Formula	Symmetry	System	Method	Remark	Result	expt.
Sc5InN6	P2/m, No. 10	point defect C_N (site 3 of 4), 1 out of 12	GGA-PBE	-	unit cell dimension a 5.585 angstrom; b-axis lattice constant 3.232 angstrom; lattice constant c 7.912 angstrom; mean distance between the dopant and its 6 nearest neighbours 2.295 angstrom; volume change per atom 0.935 %	-
ordered Ba0.5Sr0.5O	P4/mmm, No. 123	(110) face, 10.9 Å slab	WC	-	E_vac − E_VBM 2.49 eV	-
AuGa2	Fm-3m, No. 225	(111) face, 7.0 Å slab	r²SCAN	doubtful: it includes the strain energy of another functional's geometry	surface energy γ 0.73 J/m²	-
ordered Hf1.5Ti0.5CN	P4mm, No. 99	-	GGA-PBE	-	unit cell dimension a 3.218 angstrom; lattice constant c 9.056 angstrom; crystal density 11.25 g/cc; mean NN distance 2.200 angstrom; shortest interatomic distance 2.105 angstrom	-
ZrSnS2Se2	P3m1	neutral Se-on-S antisite (next to 3 Zr), 24-atom cell	PBE+D3(BJ)	-	average outward movement of the atoms coordinating the defect site 0.029 angstrom; maximum atomic displacement in the host lattice 0.034 angstrom	-
CdTe	-	(110) face, 11.7 Å slab	revPBE+D3(BJ)	-	E_vac − E_VBM 5.20 eV	ionisation energy = 5.79 eV (single crystal, (110) face, 1x1 surface)
Zr2TaC2N	I4/mmm	Sn substituting for Zr, 1 in 10	PET-OMat-S (machine-learned potential)	-	substitution energy E_sub 5.78 eV	-
B2 FeCo	-	-	r²SCAN	-	Hill shear modulus 116.8 GPa; Hill-averaged Young's modulus 293.1 GPa; largest on-site spin moment 3.039 μ_B; alloy formation energy referenced to the Im-3m phases of iron and cobalt -211.1 meV atom⁻¹; Poisson's ratio (Voigt–Reuss–Hill average) 0.255; longitudinal acoustic velocity (polycrystalline average) 6.518 km s⁻¹	ordered moment = 2.9 μB (for Fe, ordered alloy, neutron diffraction and magnetometer)
ordered In0.75Al0.25P0.75As0.25	P3m1, No. 156	-	HSEsol	-	calculated max. energy gap near EF 1.315 eV; calculated energy gap between occupied and unoccupied states 1.315 eV	-
Ca4OF6	P42/nmc, No. 137	-	LDA	-	electron effective mass m* 0.58 mₑ	-
GaAl2Sb3	P3m1, No. 156	(11-20) face, 8.7 Å slab	HSE	-	CBM depth below vacuum 3.96 eV	-
GaS	-	ultrathin sheet	PBE+D3	-	CBM depth below vacuum 3.99 eV	-
ZnSe	P4/nmm	-	r2SCAN+D4	-	Hill shear modulus 17.37 GPa; Hill-averaged Young's modulus 42.21 GPa; elastic stiffness constant C11 85.49 GPa; elastic stiffness constant C12 14.31 GPa; elastic stiffness constant C13 14.99 GPa; elastic stiffness constant C33 18.85 GPa	ZnSe (F-43m): shear modulus = 28.5 GPa (polycrystal), Young's modulus = 69.6 GPa
ordered GaAs0.4Sb0.6	Cm, No. 8	point defect Sn_Sb (site 2 of 3), 1 out of 9	GGA-PBEsol	-	unit cell dimension a 7.277 angstrom; b-axis lattice constant 4.226 angstrom; lattice constant c 17.32 angstrom; mean distance between the dopant and its 4 nearest neighbours 2.585 angstrom; volume change per atom -0.140 %	-
FeCu4Al5	P4/mmm, No. 123	-	r²SCAN	-	DOS near EF (about ±0.2 eV) 0.195 states/eV per atom	-
Al2Cu	Immm, No. 71	(110) face, 6.8 Å slab	GGA-PBE	-	calculated Eg 0.00 eV	bulk Al2Cu (Al2Cu type, I4/mcm): band gap = 0 eV (a metal, no gap)
2-MnP4	P-1, No. 2	-	GGA-PBEsol	-	enthalpy of formation -0.47 eV per atom	-
ordered Sn0.5Ge0.5O2	Cmmm, No. 65	point defect Sn_Ge^{0}, 24-atom supercell, elemental reference states	LDA	doubtful: it includes the strain energy of another functional's geometry	defect formation enthalpy ΔHf 0.17 eV	-
Ti4Al2CN	P-3m1, No. 164	(10-10) face, 10.4 Å slab	GGA-PBE	-	work function Φ 3.47 eV	-
Pt3In7	Im-3m, No. 229	point defect Pt_In^{0} (7-fold site), in the indium-rich limit, using a cell of 40 atoms	MS2	doubtful: it includes the strain energy of another functional's geometry	defect formation enthalpy ΔHf 2.66 eV	-
hexagonal GeO2	-	(0001) face, 7.7 Å slab	PBE0@PBE	-	CBM depth below vacuum 4.93 eV	-
CsCl-type RuSi	Pm-3m, No. 221	(110) face, 12.3 Å slab	r²SCAN	-	DOS near EF (about ±0.2 eV) 0.272 states/eV per atom	-
MgCu2	Fd-3m	neutral Mg vacancy, 24-atom cell	GGA-PBE	-	DOS near EF (about ±0.4 eV) 0.362 states/eV per atom	-
ordered In0.8Al0.2P0.6As0.4	Cm, No. 8	point defect V_P^{0} (next to 1 Al and 3 In), 30-atom supercell, elemental reference states	r²SCAN	doubtful: it includes the strain energy of another functional's geometry	defect formation enthalpy ΔHf 3.01 eV	-
Ni2In-type Zr2Al	-	-	GGA-PBEsol	-	unit cell dimension a 4.856 angstrom; lattice constant c 5.853 angstrom; crystal density 5.819 g/cc; mean NN distance 2.845 angstrom; shortest interatomic distance 2.804 angstrom	a = 4.894, c = 5.928 Å (hexagonal); Zr2Al (phase not stated): density = 5.654 g/cm³ (X-ray density)
CdAs	Pbca, No. 61	(010) face, 3.9 Å slab	GGA-PBEsol	-	calculated Eg 0.84 eV	-
MgLiSn	F-43m, No. 216	(110) face, 4.5 Å slab	GGA-PBE	-	DOS near EF (about ±0.2 eV) 0.802 states/eV per atom	-
rock salt TiC	Fm-3m, No. 225	point defect Ta_Ti, 1 out of 16	GGA-PBEsol	-	unit cell dimension a 4.304 angstrom; mean distance between the dopant and its 6 nearest neighbours 2.168 angstrom; volume change per atom 0.767 %	-
Ge3Si	P3m1	(11-20) surface, 5.9 Å film, hydrogen-capped	MS2	-	CBM depth below vacuum 2.92 eV	-
ordered In0.5Ga0.5P	Pmn21, No. 31	(100) face, 8.0 Å slab	HSE06@PBE	-	E_vac − E_VBM 5.72 eV	-
TiNbCN	P4/mmm	(110) surface, 4.3 Å film	GGA-PBEsol	-	mean NN distance 2.076 angstrom; distance between the top and bottom atomic planes of the slab 2.289 angstrom; shortest interatomic distance 2.017 angstrom	-
ordered Sn0.1Ge0.9	Cm, No. 8	point defect V_Ge^{0} (site 8 of 9), in the tin-rich limit, using a cell of 30 atoms	AM05	-	defect formation enthalpy ΔHf 2.42 eV	-